Simulation summary

With rVV10, we obtain for a sheet of CrSeBr (space group Pmmn) (1 layer) an E$_{form}$ of -0.66 eV atom⁻¹. Calculations on an isolated sheet of monoclinic ordered W$_{0.8}$Mo$_{0.2}$S$_{1.4}$Se$_{0.6}$ (space group Cm) (1-layer) with r²SCAN+D3(BJ) yield an E$_{form}$ of -0.81 eV atom⁻¹. Calculations on rhombohedral In$_{4}$AlN$_{2}$As$_{3}$ (space group R3m) with r²SCAN+rVV10 yield an E$_{form}$ of -0.18 eV atom⁻¹. Calculations on monoclinic ordered Li$_{2}$SiSe$_{2.5}$S$_{0.5}$ (space group Cm) with LDA yield an E$_{form}$ of -0.95 eV atom⁻¹. Calculations on monoclinic potassium hexabromoiridate (space group C2/m) with SevenNet-0 (machine-learned potential) yield an E$_{form}$ of -1.09 eV atom⁻¹. With PET-MAD-S 1.6 (machine-learned potential), we obtain for La2Ru4AlIn3B2 (space group I4mm) an E$_{form}$ of -0.51 eV atom⁻¹. With r²SCAN, we obtain for Ba4Mg4Al3Ga (space group I4mm) an E$_{form}$ of -0.23 eV atom⁻¹. Calculations on Mg2TeO5 (space group C2/c) with MACE-MPA-0 (machine-learned potential) yield an E$_{form}$ of -2.10 eV atom⁻¹. Calculations on GaP (space group P42/mnm) with SevenNet-l3i5+D3(BJ) (machine-learned potential) yield an E$_{form}$ of -0.31 eV atom⁻¹. Experiment gives GaP (sphalerite, F-43m) a formation enthalpy of -24.9 kcal/mol (298 K, from cell with black phosphorus, emf). Calculations on orthorhombic caesium dihydrogen phosphate (space group Fdd2) with SevenNet-l3i5 (machine-learned potential) yield an E$_{form}$ of -1.85 eV atom⁻¹. In the lab, CsH2PO4 (P21/m) shows a formation enthalpy of -2.027 eV/atom (298 K). Calculations on tetragonal Ir$_{4}$CoAl$_{5}$ (space group P4/mmm) with LDA (remark: doubtful: it includes the strain energy of another functional's geometry) yield an E$_{form}$ of -0.91 eV atom⁻¹. With r²SCAN-L, we obtain for tetragonal LaAuAl$_{6}$ (space group P4/mmm) (remark: doubtful: it includes the strain energy of another functional's geometry) an E$_{form}$ of -0.40 eV atom⁻¹. Calculations on hexagonal Sc$_{2}$GeN (space group P6$_{3}$/mmc) with optPBE-vdW (remark: doubtful: it includes the strain energy of another functional's geometry) yield an E$_{form}$ of -1.40 eV atom⁻¹. Calculations on Y3PdAg2 (space group P-3m1) with rMS-RPBEl (remark: doubtful: it includes the strain energy of another functional's geometry) yield an E$_{form}$ of -0.55 eV atom⁻¹. Calculations on rhombohedral Pd$_{3}$AuSn$_{6}$ (space group R$\bar{3}$m) with rev-vdW-DF2 (remark: doubtful: it includes the strain energy of another functional's geometry) yield an E$_{form}$ of -0.24 eV atom⁻¹. With r²SCAN, we obtain for rhombohedral RbPdF$_{6}$ (space group R$\bar{3}$m) an E$_{form}$ of -1.78 eV atom⁻¹. With r²SCAN+SOC, we obtain for tetragonal CaY$_{2}$As$_{2}$ (space group P4/mbm) (remark: doubtful: it includes the strain energy of another functional's geometry) an E$_{form}$ of -1.36 eV atom⁻¹. With r²SCAN, we obtain for hexagonal Ca$_{2}$Mg$_{6}$Y (space group P6/mmm) an E$_{form}$ of -0.05 eV atom⁻¹. With SevenNet-0 (machine-learned potential), we obtain for tetragonal Ba$_{2}$CaRuO$_{6}$ (space group I4/m) (remark: not the ground state) an E$_{form}$ of -2.23 eV atom⁻¹. Calculations on tetragonal MgBePb$_{2}$P$_{4}$ (space group I$\bar{4}$) with PBEsol yield an E$_{form}$ of -0.03 eV atom⁻¹. Calculations on TiMnSb (space group P4/nmm) with HSE06 (remark: doubtful: it includes the strain energy of another functional's geometry) yield an E$_{form}$ of 0.18 eV atom⁻¹. Calculations on orthorhombic La$_{3}$NbO$_{7}$ (space group C222$_{1}$) with SevenNet-l3i5 (machine-learned potential) yield an E$_{form}$ of -3.28 eV atom⁻¹. Calculations on tetragonal ZrCo$_{4}$Ge$_{6}$ (space group I$\bar{4}$2m) with r²SCAN yield an E$_{form}$ of -0.20 eV atom⁻¹. Calculations on tetragonal CaAg$_{2}$Ga$_{2}$ (space group P4/nmm) with PBEsol yield an E$_{form}$ of -0.31 eV atom⁻¹. Calculations on monoclinic InBiSb$_{2}$Ga$_{2}$Te$_{9}$ (space group Cm) with rev-vdW-DF2 yield an E$_{form}$ of -0.16 eV atom⁻¹. With rev-vdW-DF2, we obtain for monoclinic SnV$_{2}$S$_{6}$ (space group C2/m) an E$_{form}$ of -0.79 eV atom⁻¹. With SOGGA, we obtain for orthorhombic Sr$_{2}$MgSb$_{2}$ (space group Cmc2$_{1}$) an E$_{form}$ of -0.89 eV atom⁻¹. Calculations on monoclinic Li$_{3}$CuAgO$_{4}$ (space group Cm) with PBEsol yield an E$_{form}$ of -1.18 eV atom⁻¹. Calculations on LaAgOSe (space group P4/nmm) with PBEsol yield an E$_{form}$ of -2.03 eV atom⁻¹. With PBEsol, we obtain for trigonal Fe$_{2}$Co$_{2}$PtNi (space group P$\bar{3}$m1) an E$_{form}$ of -0.03 eV atom⁻¹. Calculations on tetragonal ordered PbSnTe$_{0.5}$S$_{1.5}$ (space group P4/mmm) with MS1 yield an E$_{form}$ of -0.29 eV atom⁻¹. Calculations on tetragonal Ta$_{4}$Rh$_{5}$In (space group P4/mmm) with MS0 (remark: doubtful: it includes the strain energy of another functional's geometry) yield an E$_{form}$ of -0.51 eV atom⁻¹.